Calculated properties

Compound, Symmetry, Case, Theory, Remark, Highest phonon wavenumber at q = 0 (without LO–TO splitting) [1/cm]
monoclinic V2WHfC4, C2/m, -, DFT-PBEsol, without LO-TO splitting, 707
orthorhombic NiPdCo2Ru4, Amm2, -, PET-OMat-S (machine-learned potential), without LO-TO splitting, 260
orthorhombic Al4InNAs4, Imm2, -, SevenNet-0 (machine-learned potential), without LO-TO splitting, 553
YZnIn2, P4/nmm, -, PET-OMAD-S (machine-learned potential), without LO-TO splitting, 185
FeAlGe, I4mm, -, SevenNet-0 (machine-learned potential), without LO-TO splitting, 329
monoclinic Au4Pd3Ti2, C2/m, -, PET-MAD-S 1.6 (machine-learned potential), without LO-TO splitting, 213
Sr2SiO4, I4/mmm, -, DFT-PBEsol, without LO-TO splitting, 611
hexagonal Zn5Hg, P-62m, -, PET-OMat-S (machine-learned potential), without LO-TO splitting, 186
trigonal ZnHgCdSe3, P3m1, -, DFT-PBEsol, without LO-TO splitting, 214
Ni2Cu4SnBi7, Pm, -, MACE-MPA-0 (machine-learned potential), without LO-TO splitting, 152
trigonal Cu5Ag4Co3, P3m1, -, SevenNet-0 (machine-learned potential), without LO-TO splitting, 249
tetragonal Al5CuTi4, P4/mmm, -, EAM (force field), without LO-TO splitting, 286
tetragonal Mn4NO, I41md, -, DFT-PBEsol, not the ground state; without LO-TO splitting, 653
trigonal Ta2Ag2MgBaO8, P-3, -, SevenNet-0 (machine-learned potential), without LO-TO splitting, 852
trigonal Ca2TeF2, P-3m1, -, SevenNet-l3i5 (machine-learned potential), without LO-TO splitting, 282
triclinic C12H16Cl4N2O6Pt, P-1, under 2 GPa, r2SCAN+D3(BJ), without LO-TO splitting, 3663
rhombohedral ordered Mg0.25Hg0.75Se0.25Te0.75, R3m, -, PET-MAD-S 1.6+D3(BJ) (machine-learned potential), without LO-TO splitting, 266
tetragonal CuSc3O, P4/mbm, -, DFT (LDA), without LO-TO splitting, 499
tetragonal Ni2VSi2, I4/mmm, -, SevenNet-l3i5 (machine-learned potential), without LO-TO splitting, 580
MgCd2ZnTe4, Pmm2, -, PET-OMAD-S (machine-learned potential), without LO-TO splitting, 249
monoclinic ordered In0.5Ga0.5Sb0.75As0.25, Pm, -, DFT-PBEsol, without LO-TO splitting, 224
tetragonal Ca3AsBrCl2, P4/mmm, -, PET-MAD-S 1.6+D3(BJ) (machine-learned potential), without LO-TO splitting, 262
Co2NiPd, P4/nmm, -, DFT-PBEsol, without LO-TO splitting, 277
monoclinic Ga3Ni7, C2/m, -, MACE-MPA-0 (machine-learned potential), without LO-TO splitting, 253